amorphous InGaZnO4 generated with a cooling rate of 3 K/ps, 14 O atoms (those within 4 Å of the defect) at an O vacancy holding one H (charge +1; as H on metal; the missing O was bonded to 1 In, 1 Ga and 1 Zn; nearest metals In at 1.7 Å, Ga at 2.1 Å, Zn at 2.2 Å, Zn at 2.8 Å and Ga at 3.0 Å) by r2SCAN (remark: not checked against measurements; a learned potential made the glass; without the cell's charged background, about 0.2 eV higher per unit of positive charge) → initial-state contribution to the mean oxygen 1s binding-energy shift from the same atoms in the absence of the defect -0.02 eV